ordered SrAg4Zn0.5Hg0.5 [#187]
functional: HSE06
formation enthalpy: -0.2 eV/atom

ordered Mg0.4Cd0.4Hg0.2Te [#44]
functional: LDA
remark: doubtful: it includes the strain energy of another functional's geometry
formation enthalpy: -0.5 eV/atom

W2ZrN3 [#155], same cell size and shape as TiW2N3
functional: HSE06
calculated bandgap energy: 0.0 eV

ScZrNi2 [P4/mmm]
functional: HSE06
D(E) averaged from about 0.2 eV below to about 0.2 eV above E_F: 0.643 states/eV per atom
⟨v_F⟩: 5.046 10⁵ m/s
VRH shear modulus G: 46.27 GPa
Hill-averaged Young's modulus: 122.8 GPa
single-crystal elastic constant C11: 208.5 GPa
single-crystal elastic constant C12: 80.33 GPa